formula  symmetry  theory  average imaginary part of the interband relative permittivity (800–2500 nm)
Ag₈Al₃  C2/m  r2SCAN  18
Co₂Ga₅  P6₃/mmc  r2SCAN  36
ZrAgZn₁₁  C2/m  r2SCAN  43
ScRuSi₂  Pnma  r2SCAN  21
La₂Pt₄AlSn₃  P4̄m2  r2SCAN  31
PdPtSe₄  C2/m  r2SCAN+rVV10  34
ordered LaNi₂Ge₀.₅Si₁.₅  P4̄m2  r2SCAN  29
Hf₂ZrZn₃  P4/mmm  r2SCAN  31
AgAuZn  Imm2  r2SCAN  21
YbPdTl  P6̄2m  r2SCAN  50
Mg₂TiPd₃  P4/mmm  r2SCAN  36
Zr2RhAl3  P63/mmc  r2SCAN  35
Th2OsPt3Si4  P-4m2  r2SCAN  16
La₃Ge₂Si₂  C2/m  r2SCAN  27
ZrRhPd  Cmmm  r2SCAN  25
NbNiPt5  P4/mmm  r2SCAN  33
VMoB4  Immm  r2SCAN  57
Y₈Sn₃SbTe₄  R3̄m  r2SCAN+rVV10  8.5
Mg₂InSi  P2₁/m  r2SCAN  31
TiBiSb  Ima2  r2SCAN  37
Hf₂IrZn  P4/mmm  r2SCAN  30
CoPdAs  P4/nmm  r2SCAN  34
ZrIn₃  I4/mmm  r2SCAN  28
Sc₃Cu₂Ge₄  C2/m  r2SCAN  27